First-principles data

Task: estimate the DD-r²SCANH result for In2PbCl2Br2 (C2/m).
Answer: calculated lowest direct band-gap energy E_dir 2.992 eV

Task: estimate the PET-OMat-S (machine-learned potential) result for Ti2Te (Cmcm).
Answer: volume 18 Å³/atom

Task: estimate the AM05 result for LaCoNb2O7Br (P4/mmm) (+0.75% biaxial strain in the (001) plane).
Answer: calculated bandgap energy 0.0 eV

Task: estimate the PBEsol result for Ni6TiHf4Mg (Imm2, #44) ((001) plane strained biaxially by -0.5%).
Answer: volume 15 Å³/atom